Computed values

Task: estimate the DFT-r2SCAN result for ThNpCN (space group P4/nmm, tetragonal).
Answer: shear modulus μ 70.5 GPa and modulus of elasticity 185 GPa

Task: estimate the DFT-PBE result for V₄MoC₅ (space group P6̄m2, hexagonal).
Answer: shear modulus μ 232 GPa and modulus of elasticity 557 GPa

Task: estimate the r²SCAN+rVV10 result for CuSiO₂F₂ (space group Imma, orthorhombic).
Answer: ΔH_f -2.42 eV atom⁻¹

Q: What does DD-r²SCANH with spin-orbit coupling give for TaI₃Br (space group C2, monoclinic)?
A: The calculated electronic band gap is 1.76 eV.